First-principles data

tetragonal S3 Si1 Th4 (space group I4/mmm); r2SCAN+rVV10; bulk modulus K 116 GPa
Cu4TiTe4 (space group I-42m); r2SCAN+rVV10; bulk modulus K 62 GPa